the gas-phase ligand exchange WH(CH3)5 + AlH3 → WH2(CH3)4 + AlH2(CH3) | ωB97M-V//ωB97X-D3(BJ) | Eckart tunneling factor at the highest transition state (100 °C) 1 | Eckart tunneling factor at the highest transition state (200 °C) 1 | Eckart tunneling factor at the highest transition state (300 °C) 1 | Eckart tunneling factor at the highest transition state (400 °C) 1
the gas-phase silylation Co(acac)2 + SiH2Cl2 → Co(SiHCl2)(acac) + Hacac, Hacac: acetylacetone (enol), acac: acetylacetonate | ωB97M-V//ωB97X-D3(BJ) | Eckart tunneling factor at the highest transition state (100 °C) 1 | Eckart tunneling factor at the highest transition state (200 °C) 1 | Eckart tunneling factor at the highest transition state (300 °C) 1 | Eckart tunneling factor at the highest transition state (400 °C) 1